Computed values

intermetallic BaPd (P6₃/mmc, no. 194), compare: structure by LDA against the same structure relaxed again → energy in LDA above the lower structure in its try's report 94 meV per atom
niobium oxide Nb₂O₅ (Pnma, no. 62), compare: structure by LDA against the same structure relaxed again → energy in LDA above the lower structure in its try's report 57 meV per atom